Simulation summary

Q: What does transition-state theory on PBE0-D3(BJ) give for the gas-phase reaction Rh(EtCp)(chd) + H2 → RhH(chd) + EtCpH (chd: 1,3-cyclohexadiene) (remark: not checked against measurements; the saddle lies below the separated products; oxidative addition wasn't searched)?
A: The log10 k_eff (s⁻¹) per molecule at 100 Pa co-reactant pressure and 200 °C is -15.0, the log10 k_eff (s⁻¹) per molecule at 100 Pa co-reactant pressure and 300 °C is -11.6 and the log10 k_eff (s⁻¹) per molecule at 100 Pa co-reactant pressure and 400 °C is -9.2.

Task: estimate the transition-state theory on ωB97M(2)//PBE0-D3(BJ) result for the gas-phase reaction Ti(OMe)4 + H2S → Ti(OMe)3(SH) + MeOH (remark: not checked against measurements; the saddle lies below the separated products; the barrier from the reactants' complex may be much higher).
Answer: log10 k_eff (s⁻¹) per molecule at 100 Pa co-reactant pressure and 200 °C -1.4, log10 k_eff (s⁻¹) per molecule at 100 Pa co-reactant pressure and 300 °C -0.7 and log10 k_eff (s⁻¹) per molecule at 100 Pa co-reactant pressure and 400 °C -0.2